According to DFT (LDA), a Mg substitutional on Ge (Mg_{Ge}) (4-fold site) in monoclinic CaGe2O5 (Mg doping level: 12.5%) has a net spin moment of the cell of 2 μB and a largest spin moment on one atom of 0.517 μB. At the MVS level, a B substitutional on Ge (B_{Ge}) (site 2 of 2) in ordered Sn0.25Ge0.75O2 in C2 (1/6 substitution) shows a net spin moment of the cell of 1.002 μB and a largest spin moment on one atom of 0.361 μB. At the r²SCAN+D3(BJ) level, a neutral Al vacancy (V_{Al}) (site 1 of 3) in InAl3N3P in Pm (calculated in a cell of 32 atoms) shows a net spin moment of the cell of 1.01 μB and a largest spin moment on one atom of 0.594 μB. At the DFT-r2SCAN level, a Zr substitutional on Ca (Zr_{Ca}) in powellite (CaMoO4) (1/4 substitution) shows a net spin moment of the cell of 2 μB. According to optB88-vdW, an As substitutional on O (As_{O}) in Rb3WO3F3 in R3 (1/9 substitution) has a net spin moment of the cell of 1 μB and a largest spin moment on one atom of 0.727 μB. At the DFT-r2SCAN level, Ag substituting for Ge in ZnGeO3 in Pnma (1 in 8) shows a net spin moment of the cell of 1 μB and a largest spin moment on one atom of 0.325 μB. At the DFT-PBEsol level, Rh substituting for Pd in L12 FePd3 in Pm-3m (1 in 24) (remark: doubtful) shows a net spin moment of the cell of 34.11 μB. At the DFT-r2SCAN level, a Bi substitutional on Te (Bi_{Te}) (site 1 of 2) in Cd6SSe3Te2 in Pm (1/8 substitution) shows a net spin moment of the cell of 1 μB and a largest spin moment on one atom of 0.230 μB. At the DFT-PBEsol level, a Ge substitutional on Sb (Ge_{Sb}) (site 2 of 2) in RbKSb2S4 in C2 (1/8 substitution) shows a net spin moment of the cell of 1 μB and a largest spin moment on one atom of 0.183 μB. According to r²SCAN+D3(BJ)-ATM, an In substitutional on Hg (In_{Hg}) in CsRbCdHgSb2 in P3m1 (1/4 substitution) (remark: doubtful: the moment doesn't fit the electron count, so bands are partly filled on this k-mesh) has a net spin moment of the cell of 0.561 μB and a largest spin moment on one atom of 0.103 μB. According to DFT-PBEsol, a W substitutional on Ca (W_{Ca}) in davemaoite (CaSiO3) in Pm-3m (1/8 substitution) has a net spin moment of the cell of 4 μB and a largest spin moment on one atom of 2.841 μB. According to r²SCAN+rVV10, a neutral O vacancy (next to 1 Cr) in Ba2CaCr2O6 in I4/mmm (44-atom cell) (remark: doubtful: the moment doesn't fit the electron count, so bands are partly filled on this k-mesh) has a net spin moment of the cell of 24.22 μB and a largest spin moment on one atom of 2.833 μB.